First-principles data

optB88-vdW on rev-vdW-DF2 geometries predicts that an ordered monolayer of the alkyne C14H26 (R-C≡CH → RCC* + ½ H2, R = dodecyl) on pristine (111) facet of Cu (4.55 molecules per nm², 1 per cell) (remark: not checked against measurements; noisy by about 0.05 eV) has a work function of the surface without the monolayer of 5.06 eV.
RPBE//rev-vdW-DF2 predicts that a layer of surface-bound CH3C on (010)-oriented NiSi with nickel–silicon termination (unit cell with b < a < c) (1.16 nm² cell) (remark: not checked against measurements) has an E_form per adsorbate (mean, 0.9 nm⁻², reference states CH4(g), H2(g)) of 2.07 eV, an E_form per adsorbate (mean, 1.7 nm⁻², reference states CH4(g), H2(g)) of 2.08 eV and an E_form per adsorbate (mean, 3.5 nm⁻², reference states CH4(g), H2(g)) of 2.14 eV.
r²SCAN+rVV10 gives an initially uncovered monoclinic-phase HfO2 (-111) facet following adsorption of 5.3 HF per square nanometre (1.31 nm² cell) (remark: a rebuilt layer, which a real surface needn't reach; from a provisional projection) a back-bond strength as mean ICOHP before modification, O–Hf bonds that stay intact at surface O bonding to 2 added H of -6.98 eV and an ICOHP_avg,after of retained O–Hf back bonds for surface O coordinated by 2 added H of -3.49 eV.
HSE06 on r²SCAN geometries gives an O atom (neighbours Zn at 1.92 Å (which has 4 O), In at 2.07 Å (5 O), In at 2.10 Å (6 O), In at 2.42 Å (6 O); 1.86 Å from the defect) at an O vacancy (charge +2; the missing O was bonded to 3 In and 1 Zn; nearest metals Zn at 1.9 Å, In at 2.3 Å, In at 2.6 Å, In at 2.7 Å and In at 3.2 Å) in amorphous In-Zn oxide (In:Zn = 2:1) (remark: such values missed their lab check; a learned potential made the glass) a C_Q(¹⁷O) of -1.57 MHz and an electric-field-gradient (EFG) asymmetry η of 0.56.
rev-vdW-DF2 gives SiH2F2* dissociation to SiH2F* + F* at the (111) surface of molybdenum (remark: this method missed its lab check; it probably has a faster way to split) a forward activation barrier from the adsorbed reactant of 0.13 eV and a transition-state level on the energy profile, with the gas-phase reactant as zero of -1.32 eV.
HSE06 at r²SCAN's lattice gives the V_{O}–F_{O} complex in HfSiO4 [I41/amd, No. 141] (charge -2, Cs symmetry, atom: the defect's F, with 2 Hf, 1 O and 1 Si as neighbours) an ωE (stiffest axis, all other atoms clamped) of 429 cm⁻¹.
RPBE//rev-vdW-DF2 gives SiHCl2 adsorbed on Si-terminated tetragonal MoSi2(112) precovered with 16.9 Si per nm² (1.24 nm² cell) (remark: the same calculation in rev-vdW-DF2 missed its lab check on clean surfaces; the surface itself rearranges; the layer rearranges into a lower form than its reference; an adsorbed state may be short-lived; the layer has a lower arrangement that the search missed) a weakening of adsorption relative to the clean surface (positive if weaker) of 0.15 eV.
HSE06 predicts that an O vacancy near the interface of Si2N2O on Si(001) (2.8 Å into the amorphous Si2N2O from interface 2, at a site bonded to 2 Si) (remark: one site in one model) has a total spin magnetisation in charge state 0 of 0.00 Bohr magnetons and a d(Si–Si), shortest across the vacancy in the 0 charge state of 2.59 Å.
HSE06 ΔSCF on r²SCAN geometries gives the F_{C} defect in 4H-SiC (4H polytype, charge +3, on the C site with 4 Si at 1.88 to 1.90 Å, atom: C with 4 Si at 1.81 to 1.94 Å, 3.2 Å from the defect) (remark: such values missed their lab check) a C 1s binding energy shift with respect to the corresponding site in the pristine bulk of 1.48 eV and a C 1s core-level binding energy shift relative to the average over C sites in the perfect crystal of 1.46 eV.
optB88-vdW//rev-vdW-DF2 predicts that SiO adsorbed on Si-terminated CoSi2(111) (remark: the same calculation in rev-vdW-DF2 missed its lab check on binding energies) has an adsorption free energy in the harmonic approximation at 200 °C and 10 Pa of -1.11 eV, an adsorption free energy in the harmonic approximation at 300 °C and 10 Pa of -0.86 eV and an adsorption free energy in the harmonic approximation at 400 °C and 10 Pa of -0.62 eV.
r2SCAN gives the 12 O atoms (those within 4 Å of the defect) at an O vacancy (charge +2; the missing O was bonded to 4 In; nearest metals In at 2.2 Å, In at 2.2 Å, In at 2.7 Å, In at 3.4 Å and In at 3.7 Å) in amorphous In-Ga-Zn-O (In:Ga:Zn = 4:1:1) (remark: not checked against measurements; a learned potential made the glass; includes a lasting rearrangement of the glass; without the cell's charged background, about 0.2 eV higher per unit of positive charge) an average O 1s XPS binding-energy shift (initial-state approximation, referenced to the same atoms without the defect) of -0.03 eV.
RPBE ΔSCF on r²SCAN+rVV10 geometries predicts that a Si atom (bonded to 2 H and 2 Cl, and to N of the surface) of intact adsorbed SiH2Cl2 on bare TiN (100) substrate (coverage 0.86 per nm²) (remark: its lab check passed, but had no case like this; at best metastable, as a reacted form is lower) has a BE(Si 2p3/2) relative to the Fermi edge with single-line experimental calibration of 101.78 eV.
r²SCAN-D4//ωB97X-D3(BJ) predicts that the gas-phase dissociative electron attachment e⁻ + Ge(O)Me2 → Ge(O)Me + CH3⁻ (remark: not checked against measurements) has a 0 K thermochemical threshold energy of 2.71 eV.
DD-RSH-CAM predicts that the Gd_{Mg} defect in MgO [Fm-3m, No. 225] (remark: the host's gap may be too wide; this method missed its lab check; 4f levels left out) has a (1+/0) level relative to the valence band maximum of 8.30 eV and a (1+/0) level's depth below the conduction band minimum of 0.22 eV.
DD-r²SCAN predicts that Si on Al's site in wurtzite AlN [P63mc] (net spin 1 μB at charge 0 and 0 μB at charge -1) (remark: one charge is never the lowest (negative U); a lower electronic state was found; such values missed their lab check) has a reorganisation energy λ for q = 0, starting at the q = -1 equilibrium geometry of 1.98 eV, a Huang-Rhys parameter for charge state 0, from the relaxed geometry of charge state -1 of 34, an effective vibrational energy ħΩ of the charge 0 state along the 0/-1 configuration coordinate of 55 meV, a reorganisation energy λ for q = -1, starting at the q = 0 equilibrium geometry of 1.44 eV, a Huang-Rhys parameter for charge state -1, from the relaxed geometry of charge state 0 of 28 and an effective vibrational energy ħΩ of the charge -1 state along the 0/-1 configuration coordinate of 47 meV.
HSE06 on r²SCAN geometries gives a Ga atom (bonded to 4 O at 1.79 to 1.95 Å) in amorphous In-Ga-Zn-O (In:Ga:Zn = 3:1:2) (defect-free, quenched sample 4) (remark: such values missed their lab check; a learned potential made the glass) a C_Q (e²qQ/h) of ⁷¹Ga of 25.2 MHz.